MACE-MPA-0+D3(BJ) (machine-learned potential) run on BaSrHfZrO₆ in I-4, #82 (remark: doubtful: the cell and its end members may not have kept one structure) finished: energy of mixing from BaSrHf2O6 and BaSrZr2O6 in the I-42m structure = 0.881 meV/atom